Simulation summary

According to HSE06 hybrid DFT, As on S's site in wurtzite CdS in P63mc has a distance from the As atom to its nearest neighbour, Cd (charge 0) of 2.57 Å and a displacement of the As atom from the lattice site (charge 0) of 0.07 Å.